Computed values

DFT (PBEsol) gives the (0001) surface of ilmenite-type MgSnO3 (R-3) (4.7 Å film) an average nearest-neighbour interatomic distance of 1.938 Å, a geometric slab thickness excluding atomic radii of 3.123 Å and a min. internuclear distance of 1.907 Å.